thermal (plasma-free) ALD of Ir on Ir(111), IrH(CO)4 + H2O2 chemistry (doses: 10 Pa for 2 s then 100 Pa for 10 s, with 5 s purges) was studied in a mean-field microkinetic model on optB88-vdW//rev-vdW-DF2 (worse than guessing on published processes) (remark: this model missed its lab check; the model has no sink for the precursor's carbon, so any that stays limits growth; unlimited, CVD-like growth from an endless supply of gas; the outcome rests on a by-product's vapour pressure, which is very unsure), where its net areal density of Ir atoms added per cycle at 400 °C equals 120000 atoms/nm².